With r2SCAN, we obtain for the Mössbauer signal from 193Ir nuclei in AgIrO3 (space group P-1, No. 2) a chemical isomer shift of Ir relative to iridium metal of -0.35 mm/s.

With r2SCAN, we obtain for the Mössbauer signal from 193Ir nuclei in La2IrZn3 (space group Cm, No. 8) a chemical isomer shift of Ir relative to iridium metal of 1.31 mm/s.

With r²SCAN+rVV10, we obtain for the Mössbauer signal from 193Ir nuclei in InIrSe3 (space group C2/m, No. 12) a chemical isomer shift of Ir relative to iridium metal of -0.94 mm/s.

With r2SCAN, we obtain for the Mössbauer signal from 193Ir nuclei in Ti3Nb2Ir (space group Cmmm, No. 65) a chemical isomer shift of Ir relative to iridium metal of 1.62 mm/s.

With r2SCAN, we obtain for the Mössbauer signal from 193Ir nuclei in Y2Ir2Ga3 (space group C2/m, No. 12) a chemical isomer shift of Ir relative to iridium metal of 0.66 mm/s.

With r²SCAN+rVV10, we obtain for the Mössbauer signal from 193Ir nuclei in IrPtBi4 (space group P2/m, No. 10) a chemical isomer shift of Ir relative to iridium metal of 0.17 mm/s.

With r2SCAN, we obtain for the 193Ir Mössbauer spectrum of IrPd4Zn5 (space group P4/mmm) a chemical isomer shift of Ir relative to iridium metal of -1.25 mm/s.

With r2SCAN, we obtain for the Mössbauer signal from 193Ir nuclei in CsK2IrO4 (space group I4/mmm, No. 139) a chemical isomer shift of Ir relative to iridium metal of 2.91 mm/s.

Calculations on the Mössbauer signal from 193Ir nuclei in CeIrI (space group P-3m1, No. 164) with r²SCAN+rVV10 yield a chemical isomer shift of Ir relative to iridium metal of 2.32 mm/s.

Calculations on the Mössbauer signal from 193Ir nuclei in Y2IrPdSi4 (space group Amm2, No. 38) with r2SCAN yield a chemical isomer shift of Ir relative to iridium metal of 0.97 mm/s.

With r2SCAN, we obtain for the Mössbauer signal from 193Ir nuclei in Fe6IrPt (space group P4/mmm, No. 123) a chemical isomer shift of Ir relative to iridium metal of 0.68 mm/s.

With r2SCAN, we obtain for the Mössbauer signal from 193Ir nuclei in Ba6IrPd2Au (space group R3, No. 146) a chemical isomer shift of Ir relative to iridium metal of 3.02 mm/s.

With r2SCAN, we obtain for the Mössbauer signal from 193Ir nuclei in CaIr2Al9 (space group P6/mmm, No. 191) a chemical isomer shift of Ir relative to iridium metal of 1.06 mm/s.

With r2SCAN, we obtain for the 193Ir Mössbauer spectrum of Rh2IrInB (space group P4/mmm) a chemical isomer shift of Ir relative to iridium metal of -1.03 mm/s.

With r2SCAN, we obtain for the Mössbauer signal from 193Ir nuclei in TiVIrAl (space group F-43m, No. 216) a chemical isomer shift of Ir relative to iridium metal of 0.73 mm/s and a nuclear quadrupole splitting of Ir of 0.00 mm/s.

With r2SCAN, we obtain for the Mössbauer signal from 193Ir nuclei in FeNi14Ir (space group Amm2, No. 38) a chemical isomer shift of Ir relative to iridium metal of 1.22 mm/s.